Cu2HgSiTe3S [Cm], n-type conduction | HSE06+SOC | Seebeck coefficient at 300 K (doping 1e+18 per cm³): -290 μV/K | Seebeck coefficient at 300 K (doping 1e+19 per cm³): -123 μV/K | Seebeck coefficient at 300 K (doping 1e+20 per cm³): -45 μV/K
K3Cu3As2 [R-3m], electrons | HSE06+SOC | Seebeck coefficient at 300 K (doping 1e+18 per cm³): -509 μV/K | Seebeck coefficient at 300 K (doping 1e+19 per cm³): -313 μV/K | Seebeck coefficient at 300 K (doping 1e+20 per cm³): -141 μV/K | Seebeck coefficient at 300 K (doping 1e+21 per cm³): -44 μV/K